{"formula": "Hf2S3Se", "sg": "Pm, #6", "xc": "HSE06+D3", "V/N [Å3/atom]": 23.5}
{"formula": "MnV2Br6", "sg": "C2/m, #12", "case": "sheet, 1 layer", "xc": "r2SCAN meta-GGA", "remark": "not the ground state", "valence band maximum below the vacuum level [eV]": 5.28}
{"formula": "Cu4Pd8Y", "sg": "C2/m, #12", "xc": "r2SCAN meta-GGA", "near-Fermi-level density of states (DOS, window half-width ≈ 0.4 eV) [states/eV per atom]": 0.752}
{"formula": "xenotime-type ScAsO4", "case": "(110) face, 9.5 Å film", "xc": "DFT (PBEsol)", "E_vac − E_CBM [eV]": 4.63}
{"formula": "Cd3Mg2Se2Te3", "sg": "I-4m2, #119", "case": "(100) face, 4.5 Å film", "xc": "HSE06 hybrid DFT", "computed E_gap [eV]": 2.70}
{"formula": "Ag3Au", "sg": "I4/mmm, #139", "case": "copper incorporated on the gold sublattice, 1 in 8", "xc": "r²SCAN+SOC", "near-Fermi-level density of states (DOS, window half-width ≈ 0.4 eV) [states/eV per atom]": 0.262}
{"formula": "ZnAg2SiO4", "sg": "Pc, #7", "case": "beryllium incorporated on the zinc sublattice, 1 in 4", "xc": "HSE06 hybrid DFT", "substitution energy E_sub [eV]": -2.21}
{"formula": "SbInO3", "sg": "R3c, #161", "xc": "DFT (PBEsol)", "V/N [Å3/atom]": 14.9}
{"formula": "Ca2PdIn8", "sg": "P4/mmm", "xc": "r2SCAN meta-GGA", "formation energy per atom [eV per atom]": -0.44}
{"formula": "Al2NiSr", "sg": "R-3m, #166", "xc": "r2SCAN meta-GGA", "a-axis length [angstrom]": 4.193, "lattice parameter c [angstrom]": 17.29}
{"formula": "ZnPtSr", "sg": "P-6m2, #187", "case": "(11-20) face, 8.6 Å film", "xc": "DFT (PBEsol)", "E_surf [J/m2]": 0.96}
{"formula": "Zn3Mg5O8", "sg": "Pm, #6", "xc": "DFT (PBEsol)", "formation energy per atom [eV per atom]": -2.24}
{"formula": "Al5Ga2N7", "sg": "C2/m, #12", "xc": "PET-MAD-S 1.6+D3(BJ) (machine-learned potential)", "formation energy per atom [eV per atom]": -1.19}
{"formula": "ZrNb2C3", "sg": "Immm", "case": "neutral Zr vacancy, 30-atom cell, from the pure elements", "xc": "SCAN+rVV10", "remark": "doubtful: it includes the strain energy of another functional's geometry", "ΔEf [eV]": 6.19}
{"formula": "Bi2AuCa", "sg": "I4/mmm, #139", "case": "(100) face, 9.4 Å film", "xc": "DFT (PBEsol)", "mean nearest-neighbour (NN) spacing [angstrom]": 2.982, "z_max − z_min of the slab's atomic positions [angstrom]": 7.529, "minimum interatomic distance [angstrom]": 2.820}
{"formula": "FeCsCl4", "sg": "Pnma, #62", "case": "neutral native chlorine interstitial, 24-atom cell, from the pure elements", "xc": "r2SCAN meta-GGA", "ΔEf [eV]": 0.46}
{"formula": "Sr3Pd2Ge4", "sg": "C2/m", "xc": "DFT (PBEsol)", "formation energy per atom [eV per atom]": -0.71}
{"formula": "CoPtNi2", "sg": "I-4m2", "case": "(100) surface, 5.4 Å film", "xc": "DFT (PBEsol)", "net spin moment [μ_B/atom]": 0.96}
{"formula": "B2 PdAl", "sg": "Pm-3m", "case": "Sn substituting for Pd, 1 in 16", "xc": "r2SCAN meta-GGA", "remark": "doubtful", "substitution energy E_sub [eV]": 3.18}
{"formula": "Sn12CuAu6", "sg": "R-3, #148", "xc": "SevenNet-l3i5 (machine-learned potential)", "formation energy per atom [eV per atom]": -0.12}
{"formula": "Zr3HfCN3", "sg": "P4mm, #99", "case": "(110) face, 6.9 Å film", "xc": "r²SCAN+SOC", "remark": "doubtful: it includes the strain energy of another functional's geometry", "E_surf [J/m2]": 1.58}
{"formula": "Al2MgSe4", "case": "indium incorporated on the aluminum sublattice in a sheet, 1 in 8", "xc": "r2SCAN meta-GGA", "a-axis length [angstrom]": 3.913, "thickness between the outermost atoms [angstrom]": 9.671, "⟨d⟩ from the doped site to its 4 NNs [angstrom]": 2.593, "areal strain based on area per atom [%]": 1.268}
{"formula": "Sn2VTa5", "sg": "P-4m2, #115", "case": "niobium incorporated on the vanadium sublattice, 1 in 4", "xc": "r²SCAN+SOC", "near-Fermi-level density of states (DOS, window half-width ≈ 0.4 eV) [states/eV per atom]": 0.990}
{"formula": "half-Heusler MnNiSb", "case": "neutral antimony-on-nickel antisite defect, 24-atom cell", "xc": "DFT (PBEsol)", "near-Fermi-level density of states (DOS, window half-width ≈ 0.4 eV) [states/eV per atom]": 0.496, "near-EF spin polarization [%]": -16.48, "maximum local spin moment [Bohr magnetons]": 3.532}
{"formula": "HgK2SeTe", "sg": "P21/m, #11", "case": "(100) face, 15.9 Å film", "xc": "DFT-LDA", "E_vac − E_CBM [eV]": 3.09}
{"formula": "Ca2MgAu", "sg": "P4/mmm", "case": "(110) surface, 7.6 Å film", "xc": "r²SCAN+SOC", "work function φ [eV]": 2.81}
{"formula": "AlTa4Si", "sg": "I422, #97", "case": "tungsten incorporated on the tantalum sublattice, 1 in 16", "xc": "HSE06 hybrid DFT", "near-Fermi-level density of states (DOS, window half-width ≈ 0.4 eV) [states/eV per atom]": 0.460}
{"formula": "SnGeSi", "sg": "P-3m1", "case": "neutral Sn-on-Si antisite, 24-atom cell", "xc": "WC", "near-Fermi-level density of states (DOS, window half-width ≈ 0.4 eV) [states/eV per atom]": 0.211}
{"formula": "keatite (SiO2)", "case": "iridium incorporated on the silicon sublattice (site 1 of 2), 1 in 12", "xc": "r2SCAN meta-GGA", "remark": "doubtful: the run may have ended in a false, metastable or unconverged electronic or spin state", "substitution energy E_sub [eV]": 10.02}
{"formula": "HfNbAu", "sg": "P4/nmm", "case": "neutral Nb vacancy, 24-atom cell", "xc": "r2SCAN meta-GGA", "average outward breathing displacement of the defect's nearest neighbours [angstrom]": -0.006, "largest atomic shift in the host crystal [angstrom]": 0.063}
{"formula": "Ti4NbN4", "sg": "I4/m", "case": "(100) surface, 6.7 Å film", "xc": "DFT (PBEsol)", "work function φ [eV]": 3.02}
{"formula": "Ba2CN2I2", "sg": "C2/m, #12", "xc": "HSE06 hybrid DFT", "a-axis length [angstrom]": 10.64, "length of lattice vector b [angstrom]": 4.768, "lattice parameter c [angstrom]": 8.459, "mass per unit volume [g cm⁻³]": 4.417, "mean nearest-neighbour (NN) spacing [angstrom]": 2.326, "cell angle beta (conventional cell) [°]": 95.22}